Calculated properties

We ran B3LYP-D4/C-PCM on the first transition state in the aqueous cleavage of the Ti-N bond of Ti(OH)3-NHTi(OH)3 (a cluster model of the oxidised surface of a nitride of Ti) by HF (3 further explicit waters, etchant at 1 mol/L, a path on which the metal first binds the new group; at this point: Ti-F forms) and found that its interatomic distance r(Ti-N) for the bond to the departing group is 2.185 Å, its imaginary frequency magnitude is 178 cm⁻¹, its incipient Ti–F bond length is 2.404 Å and its angle between the incoming and leaving groups at the reaction center is 91 °.
We ran PBE0-D3(BJ) on gaseous Ti(N(CH3)2)2Cl2 and found that its d(Ti-N), central atom to ligand is 1.851 Å, its d(Ti-Cl), central atom to ligand is 2.241 Å, its intrinsic atomic orbital (IAO) charge on the central Ti is 1.25 e and its Q$_{Bader}$(Ti), central atom is 2.07 e.